Simulation summary

DFT-r2SCAN run on V9Cu(0 1 0) slab in Cmmm, 4.0 Å film finished: work function Φ = 4.5 eV
HSE06+BSE run on ilmenite-type lithium metaniobate finished: binding energy of the lowest zero-momentum exciton = 0.965 eV, E_X (lowest bright state) = 4.524 eV, RI at 589 nm (incl. excitons) = 2.226; vs experimental value: LiNbO3 (R3c): refractive index = 2.286 (single crystal, n0)